DFT results

Crystal	Space group	Functional	Result
RbNiPuBr6	P-31c	r2SCAN+U	V_zz(Rb) -2.06 ×10²¹ V/m²; η of the EFG at Rb 0.09; Rb quadrupolar coupling constant C_Q (absolute value) 6.67 MHz; Rb NQR frequency ν_NQR (highest line) 3.34 MHz; V_zz(Ni) -0.129 ×10²¹ V/m²; η of the EFG at Ni 0.35
Ni3Ir	Cmmm	r2SCAN meta-GGA	magnetisation μ_0M 0.63 T; degree of spin polarisation at the Fermi energy -50 %
ZrSc2La	Pmmm	r2SCAN meta-GGA	La 5d PDOS at E_F (states/eV/La atom) 0.84; La 4f PDOS at E_F (states/eV/La atom) 0.099; Sc 3d PDOS at E_F (states/eV/Sc atom) 0.81; Zr 4d PDOS at E_F (states/eV/Zr atom) 1.14
GaBiS3	Ama2	r2SCAN+rVV10 shifted to the HSE06 gap	refractive index along the a axis at 589 nm 3.00; refractive index at 589 nm for light polarized along b 2.96; index of refraction for c-polarized light (589 nm) 2.95
MgHf3Pd4	P4/mmm	r2SCAN meta-GGA	σ_abs/V for a small spherical nanoparticle in water at λ = 400–700 nm 27 μm²/μm³; σ_abs/V for a small spherical nanoparticle in water at λ = 700–1350 nm 6.4 μm²/μm³
Mg30MnVO32	P4/mmm	r2SCAN+U	conduction-band density-of-states effective mass 0.29 m₀; effective DOS N_c (T = 300 K) 3.8e+18 cm^-3; gap to the next-higher conduction band in the same spin channel 0.89 eV; spin splitting between the conduction band edges 0.03 eV; m_h* (DOS) 16 m₀; valence band effective density of states N_v at 300 K 1.5e+21 cm^-3
Al4Au3PdSr2	P-4m2	r2SCAN meta-GGA	Pd quadrupolar coupling constant C_Q (absolute value) 125 MHz; Pd NQR frequency ν_NQR (highest line) 37.5 MHz
In2BiSb	I-42d	r2SCAN+rVV10	shear modulus G 19.5 GPa; Young's modulus (Y) 50.5 GPa; Poisson coefficient 0.30; crystallographic density D_x 6.42 g/cm^3; bulk modulus −V(∂P/∂V) 41.9 GPa; A_U 0.67